{"compound": "non-crystalline Ta2O5", "system": "one triplet O2 molecule, most stable site in a single supercell, center 3.24 Å from the nearest unperturbed host atom, shortest guest–host distance d(O–O) = 2.95 Å", "method": "rev-vdW-DF2 on r2SCAN+rVV10 geometries", "remark": "not checked against measurements; a learned potential made the glass; the search can miss sites where the gas takes an electron or reacts", "solution energy (from the free gas, negative if bound) [eV]": -0.29}
{"compound": "reaction chd* → cyclo[CH2CHCHCHCHCH]* + H* on Ir(111) precovered with 1.9 hfac per nm²", "system": "1.61 nm² cell, chd: 1,3-cyclohexadiene, hfac: hexafluoroacetylacetonate", "method": "RPBE//rev-vdW-DF2", "remark": "any barrier to entering the layer is left out", "energy of the transition state relative to the gas-phase reactant [eV]": 0.55}
{"compound": "α-cristobalite SiO2(101) with 4.9 single silanols per nm²", "system": "band of the Si-O stretch of O bonded to Hf and Si (mixed with the Hf-O stretch of O bonded to Hf and Si; one mode per cell) at the reacting site after the step O-Hf(OMe)3* + H2S → O-Hf(OMe)2(SH)* + MeOH (earlier: Hf(OMe)4 monomer binds at O-H and loses OMe as MeOH), 1.6 nm² cell", "method": "DFT-PBEsol", "remark": "the product may have lower forms", "mean length of the stretching bonds [Å]": 1.610}
{"compound": "initially clean Al(110) with 8.9 F atoms added per nm²", "system": "recoil ejection of AlF from the surface, single trajectory, E_recoil = 6.032 eV, whole-group kick of AlF (shared ligands counted) outward along the surface normal, 7 Al-Al + 1 F-Al anchoring bonds, Al depth 4.31 Å below the highest atom, 0.90 nm² cell at 0 K", "method": "r2SCAN molecular dynamics", "gain in potential energy (at 206.67 fs) [eV]": 4.20, "gain in potential energy (at 321.09 fs) [eV]": 4.46, "gain in potential energy (at 422.43 fs) [eV]": 4.69, "gain in potential energy (at 474.73 fs) [eV]": 4.76, "gain in potential energy (at 517.23 fs) [eV]": 4.56, "gain in potential energy (at 559.73 fs) [eV]": 4.41}
{"compound": "zinc-blende ZnSe", "space_group": "F-43m", "system": "Nb on Zn's site", "method": "r2SCAN with HSE06 band edges", "remark": "a further charge may be stable", "lowest stable charge [e]": 0.00}
{"compound": "m-HfO2", "system": "Lu-W pair (Lu_Hf–W_Hf), charge 0, spin 1/2, about C1 symmetry, nucleus: Hf with 7 O at 2.04 to 2.23 Å, 3.41 Å from the atom with the most spin", "method": "DD-PBE0 on HSE06 geometries", "net spin on the atom (in its Voronoi cell) [electrons]": 0.006}
{"compound": "isolated Al adatom at a close-packed step edge of Rh(100)", "method": "transition-state theory on RPBE with PBEsol's prefactor", "remark": "the same calculation in r2SCAN+rVV10 missed its lab check on barriers; the prefactor is assumed, and may be tenfold off", "rate per path of descending the step by exchange (25 °C) [s⁻¹]": 0.0033, "rate per path of descending the step by exchange (100 °C) [s⁻¹]": 4.0, "rate per path of descending the step by exchange (250 °C) [s⁻¹]": 13000, "rate per path of descending the step by exchange (400 °C) [s⁻¹]": 1.2e+06}
{"compound": "clean Cu(111) surface", "system": "intact adsorbed tBuOH, surface coverage 1.14 nm⁻²", "method": "r2SCAN on r2SCAN+rVV10 geometries", "work function with the adsorbate [eV]": 3.69}
{"compound": "HfO2/SiO2 on Si0.5Ge0.5(001) strained to Si", "system": "Si atom (bonded to 1 F at 1.60 Å, 1 O at 1.65 Å, 1 Si at 2.32 Å and 1 Ge at 2.33 Å; bonded to the added F; 0.8 Å into the Si0.5Ge0.5 from the Si0.5Ge0.5/SiO2 interface at the channel's upper face) at a Si dangling bond (backed by one Ge, one O and one Si) with added F (charge 0; 0.2 Å into the Si0.5Ge0.5 from the Si0.5Ge0.5/SiO2 interface at the channel's upper face) in a stack", "method": "r2SCAN ΔSCF on HSE06 geometries", "remark": "atoms' shifts narrowly missed their lab check; one small model of the interface; the alloy is an ordered stand-in; the frozen core made Si's shifts 12% too large in test molecules", "core-level Si 2p binding-energy shift (relative to the mean line inside the Si0.5Ge0.5 without the defect) [eV]": 1.91}
{"compound": "gaseous SnMe3(NEt2)", "system": "name: (diethylamido)trimethyltin", "method": "binary-encounter-Bethe (BEB) theory on Hartree-Fock orbitals with an ωB97M-V threshold", "remark": "this method missed its lab check", "peak total electron-impact ionization cross section [Å²]": 25.8}
{"compound": "NaCl-type ZnS with Mg substituting 50% of the cations", "system": "0 GPa, Zn24Mg24S48 quasirandom supercell, single configuration", "method": "DFT-PBEsol", "remark": "not checked against measurements", "lattice constant a [Å]": 5.104}
{"compound": "hydroxylated monoclinic ZrO2(001) with 7.5 μ-OH per nm², after adsorbing 1.9 HF/nm²", "system": "removal of one surface atom as H2O(g), simulation cell with a 1.07 nm² cross-section parallel to the surface", "method": "r2SCAN+rVV10", "remark": "not checked against measurements; an upper bound", "removal energy (at the easiest site found, with any ligands taken from the surface) [eV]": 1.31}
{"compound": "P_Ge at a Ge dangling bond with two Ge and one O back-bonds near the Ge(001)/GeO2 interface", "system": "Ge side of interface 1, d = 0.8 Å", "method": "DFT-HSE06", "remark": "one site in one model", "net spin moment (charge state 0) [μB]": 0.00, "length of the P atom's shortest bond, to O (charge state 0) [Å]": 1.596, "intrinsic atomic orbital (IAO) charge of the P atom (charge state 0) [e]": 0.55}
{"compound": "wurtzite GaN", "space_group": "P6_3mc", "system": "Li-Zn pair (Li_Ga–Zn_Ga), minimum-energy configuration at every charge state", "method": "DFT-r2SCAN", "remark": "the pair may not be bound; not checked against measurements", "relaxation volume (charge -2, Fermi level at the valence band top) [Å³]": 3.2, "relaxation volume (charge -2, Fermi level at the conduction band bottom) [Å³]": -8.2, "slope of the formation energy with tensile biaxial strain in the (001) plane (charge -2, Fermi level at the valence band top) [meV/%]": -13, "slope of the formation energy with tensile strain under uniaxial stress along [100] (charge -2, Fermi level at the valence band top, minimum over orientations) [meV/%]": -18, "slope of the formation energy with tensile strain under uniaxial stress along [100] (charge -2, Fermi level at the valence band top, maximum over orientations) [meV/%]": 2}
{"compound": "decomposition of surface-bound SiH2I2 to surface-bound SiHI2 and H on Si-terminated PtSi(011) (b < a < c) bearing an Si precoverage of 15.8 per nm²", "system": "1.58 nm² of surface per periodic cell", "method": "rev-vdW-DF2", "remark": "not checked against measurements; the surface itself rearranges; the layer rearranges into a lower form than its reference; an adsorbed state may be short-lived; the search may have missed a lower arrangement of the layer", "reaction energy (each species adsorbed separately) [eV]": -1.26}
{"compound": "hydroxylated h-La2O3(0001) with 10.0 OH nm⁻²", "system": "surface O atom (bonded to 3 La, and to Al of the adsorbate; 0.7 Å below the adsorbate-free surface's top heavy atom) beside the adsorbed product of the step O-AlMe(OiPr)* + H2O → O-Al(OH)(OiPr)* + CH4 (earlier: AlMe2(OiPr) monomer binds at O-H and loses Me as CH4), surface coverage 0.83 nm⁻²", "method": "PBEsol ΔSCF on r2SCAN+rVV10 geometries", "remark": "its lab check passed, but had no case like this; one of several forms of this termination; the surface is metastable, as it has a lower form; the substrate's O line converged slowly; the product may have lower forms; a little less sure, as it converged slowly", "core-level O 1s binding-energy shift (relative to the substrate's own line) [eV]": 0.78}
{"compound": "the reaction CH3CH2CH3* → CH3CH2CH2* + H* on Pt(111)", "method": "harmonic transition-state theory on rev-vdW-DF2", "remark": "this method missed its lab check on barriers", "log10 of the forward rate constant in s⁻¹ (200 °C)": 6.4, "log10 of the forward rate constant in s⁻¹ (300 °C)": 7.4, "log10 of the forward rate constant in s⁻¹ (400 °C)": 8.1, "log10 of the backward rate constant in s⁻¹ (300 °C, per site at unit coverages)": 6.3, "log10 of the reaction probability per collision from the gas (300 °C)": -4.1}
{"compound": "ferroelectric o-phase (Pca21) Hf0.5Zr0.5O2 (001) layer between two grounded V (111) contacts", "system": "sharp-interface monodomain model, 8 cation planes, ordered alloy supercell, V (bcc, Im-3m) strained to the film's in-plane cell, cubic fluorite reference for P", "method": "r2SCAN+rVV10", "remark": "not checked against measurements", "mean out-of-plane polar cation-anion offset in the bulk [Å]": 0.29}
{"compound": "the gas-phase dissociative ionization e⁻ + Rh(NMe2)3 → Rh(NMe2)2 + NMe2⁺ (rearranged) + 2 e⁻", "method": "PBE0-D3(BJ)//ωB97X-D3(BJ)", "remark": "not checked against measurements", "thermochemical threshold energy at 0 K [eV]": 8.28}
{"compound": "reaction Ru(hfac)2(CO)2(g) + Al(CH3)3(g) → Ru(s) + Al(hfac)(CH3)2(g) + Hhfac(g) + 1/2 C2H4(g) + 2 CO(g)", "system": "Hhfac: hexafluoroacetylacetone (enol), hfac: hexafluoroacetylacetonate", "method": "RPBE//rev-vdW-DF2", "remark": "this method missed its lab check, putting depositions too far uphill", "electronic reaction energy [eV]": 0.19, "reaction free energy with each gas at 1 bar (200 °C) [eV]": -1.84, "reaction free energy with each gas at 1 bar (300 °C) [eV]": -2.23, "reaction free energy with each gas at 1 bar (400 °C) [eV]": -2.62}
{"compound": "a Ga dangling bond (backed by three As) near the interface of Al2O3 on In0.5Ga0.5As(110)", "system": "1.2 Å into the In0.5Ga0.5As from interface 1, the upper (110) face of In0.5Ga0.5As against Al2O3, total charge 0, reaction: Ga• + NH3 → Ga-NH2 + H", "method": "RPBE", "remark": "one path at one site in one model; the released atom ends up bonded, not free; not checked against measurements", "forward barrier [eV]": 1.02}
{"compound": "polar Pca2₁ phase of HfO2 with 12.5 cat.% Y and 6.25 cat.% W", "system": "stress-free, one Hf26Y4W2O64 SQS, monodomain, 1 = long axis, 3 = polarization direction with fluorite as the nonpolar reference", "method": "r2SCAN+rVV10", "remark": "not checked against measurements", "piezoelectric constant e33 [C/m²]": -1.65, "piezoelectric constant e31 [C/m²]": -2.03, "piezoelectric constant e32 [C/m²]": -1.60, "piezoelectric constant e15 [C/m²]": -0.30, "piezoelectric constant e24 [C/m²]": 0.59}
{"compound": "gaseous SiCl(OH)", "system": "name: chloro(hydroxo)silicon", "method": "binary-encounter-Bethe (BEB) theory on G0W0 levels//ωB97X-D3(BJ)", "remark": "not checked against measurements", "total electron-impact ionization cross section at 12 eV [Å²]": 0.306, "total electron-impact ionization cross section at 15 eV [Å²]": 1.39, "total electron-impact ionization cross section at 20 eV [Å²]": 3.38, "total electron-impact ionization cross section at 30 eV [Å²]": 6.06, "total electron-impact ionization cross section at 50 eV [Å²]": 8.14, "total electron-impact ionization cross section at 70 eV [Å²]": 8.51}
{"compound": "an Al vacancy near the interface of Si3N4 on the polar faces of Al0.25Ga0.75N", "system": "5.8 Å into the Al0.25Ga0.75N from interface 1, the metal face, (0001), of Al0.25Ga0.75N against Si3N4, at a site bonded to 4 N", "method": "HISS", "remark": "one site in one model; the defect moves or rebonds away from this site; a broken-symmetry spin state; the same calculation in HSE06 missed its lab check", "effective correlation energy U (charge +2) [eV]": -1.21, "effective correlation energy U (charge +1) [eV]": 0.99}